Simulation summary

Task: estimate the PET-MAD result for Hf4Pd [I4/mmm] (temperature: 1200).
Answer: difference between the largest and the smallest expansion along the cell's axes, from 300 K to 1200 K, in dynamics under a universal potential 3.1 10⁻⁶/K